Simulation summary

r2SCAN ΔSCF on HSE06 geometries run on SiO2/Si(001), Si atom (bonded to 1 S at 2.12 Å and 3 Si at 2.33 to 2.40 Å; bonded to the added S; 0.8 Å into the Si from the interface) at a Si dangling bond (backed by three Si, a model of the Pb1 centre) with added SH (charge 0; 0.4 Å into the amorphous SiO2 from the interface) in a stack (remark: atoms' shifts narrowly missed their lab check; one small model of the interface; the frozen core made Si's shifts 12% too large in test molecules) finished: Si 2p binding energy shift with respect to the average in the interior of defect-free silicon = 0.48 eV
r2SCAN ΔSCF run on Si (silicon), substitutional As next to substitutional C (AsSi–CSi), charge -1, atom: Si with 1 C at 1.87 Å and 3 Si at 2.34 to 2.42 Å, 1.9 Å from the defect (remark: such values missed their lab check; one k-point can split like atoms by about 0.3 eV; the frozen core may make Si's shifts 10 to 20% too large) finished: change in silicon 2p binding energy from its perfect-crystal value = -0.01 eV, Si 2p initial-state CLS vs. defect-free bulk = -0.07 eV, screening contribution to the Si 2p binding-energy shift with respect to the pristine crystal = 0.06 eV
r2SCAN ΔSCF on HSE06 geometries run on HfO2/SiO2 on Si(001) (model 2), Si atom (bonded to 2 O at 1.63 to 1.64 Å and 2 Si at 2.34 to 2.37 Å; 0.5 Å into the Si from the Si/SiO2 interface at the channel's lower face) in a stack (remark: atoms' shifts narrowly missed their lab check; one small model of the interface; the frozen core made Si's shifts 12% too large in test molecules) finished: silicon 2p binding energy minus its average over the interior of the Si layer = 1.76 eV